First-principles data

La2MgPdO6 in P21/c was studied in r2SCAN shifted to the HSE06 gap, where its n at 589 nm along the indicatrix axis 58° from the crystallographic c axis equals 2.35, its b-axis refractive index at 589 nm equals 2.36 and its refractive index at 589 nm in a direction 23° from the a axis equals 2.38.
K2PrCl5 in Pnma, orthorhombic was studied in r2SCAN+rVV10 shifted to the HSE06 gap, where its refractive index along the a axis at 589 nm equals 1.75, its b-axis refractive index at 589 nm equals 1.76 and its c-axis refractive index at 589 nm equals 1.76.
C16H20O2P2 in P21/c was studied in r2SCAN+rVV10 shifted to the HSE06 gap, where its refractive index at 589 nm in a direction 44° from the a axis equals 1.61, its n at 589 nm along the indicatrix axis 29° from the crystallographic c axis equals 2.02 and its b-axis refractive index at 589 nm equals 2.05.
Within r2SCAN+rVV10 shifted to the HSE06 gap, ScInSe3 in Cmc2_1, orthorhombic is found to have a refractive index along the a axis at 589 nm of 3.68, a b-axis refractive index at 589 nm of 3.09 and a c-axis refractive index at 589 nm of 3.56.
Na2SrAg2Sb2 in R-3m, rhombohedral was studied in r2SCAN+rVV10 shifted to the HSE06 gap, where its refractive index for 589 nm light polarised normal to the c axis equals 4.48 and its c-axis refractive index at 589 nm equals 4.14.
NaLi2I2Br in Cmc2_1, orthorhombic was studied in r2SCAN shifted to the HSE06 gap with spin–orbit coupling, where its refractive index along the a axis at 589 nm equals 1.75, its b-axis refractive index at 589 nm equals 1.76 and its c-axis refractive index at 589 nm equals 1.76.
Within r2SCAN+U shifted to the HSE06 gap, Ge2VO6 in P2_1/c, monoclinic is found to have a n at 589 nm along the indicatrix axis 8° from the crystallographic c axis of 1.93, a b-axis refractive index at 589 nm of 1.96 and a refractive index nearly perpendicular to (100) at a wavelength of 589 nm of 2.03.
Within r2SCAN+rVV10 shifted to the HSE06 gap, LaAgGeTe3 in P21/m is found to have a n at 589 nm along the indicatrix axis 27° from the crystallographic c axis of 4.44, a b-axis refractive index at 589 nm of 5.01 and a refractive index at 589 nm in a direction 14° from the a axis of 4.99.
Within r2SCAN+U shifted to the HSE06 gap, CaLa9Cr5Ti5O30 in P1 is found to have a n at 589 nm along the indicatrix axis 21° from the crystallographic c axis of 1.88, a refractive index at 589 nm in a direction 31° from the a axis of 2.06 and a refractive index at 589 nm for light polarized at 26° to b of 2.70.
Within r2SCAN shifted to the HSE06 gap, huntite-type PrGa3(BO3)4 is found to have a refractive index for 589 nm light polarised normal to the c axis of 1.82 and a c-axis refractive index at 589 nm of 1.76.
CaCuPuS3 in Cmcm, orthorhombic was studied in r2SCAN shifted to the HSE06 gap, where its refractive index along the a axis at 589 nm equals 3.28, its b-axis refractive index at 589 nm equals 2.61 and its c-axis refractive index at 589 nm equals 2.81.
Cs2Pb(CO3)2 in R-3m was studied in r2SCAN shifted to the HSE06 gap, where its refractive index for 589 nm light polarised normal to the c axis equals 1.81 and its c-axis refractive index at 589 nm equals 1.65.
PbMgIn2Br6 in R3 was studied in r2SCAN+rVV10 shifted to the HSE06 gap, where its refractive index for 589 nm light polarised normal to the c axis equals 2.27 and its c-axis refractive index at 589 nm equals 2.20.
Within r2SCAN+rVV10 shifted to the HSE06 gap, C4H14Cl2NO8Sm in P2_1, monoclinic is found to have a b-axis refractive index at 589 nm of 1.60, a refractive index at 589 nm in a direction 12° from the a axis of 1.61 and a n at 589 nm along the indicatrix axis 10° from the crystallographic c axis of 1.65.
MgMnWO6 in P42nm was studied in r2SCAN+U shifted to the HSE06 gap, where its refractive index for 589 nm light polarised normal to the c axis equals 2.53 and its c-axis refractive index at 589 nm equals 2.63.
C9H9Br2CuN2 in C2/m was studied in r2SCAN+rVV10 shifted to the HSE06 gap, where its b-axis refractive index at 589 nm equals 1.05, its n at 589 nm along the indicatrix axis 28° from the crystallographic c axis equals 1.41 and its refractive index at 589 nm in a direction 35° from the a axis equals 1.94.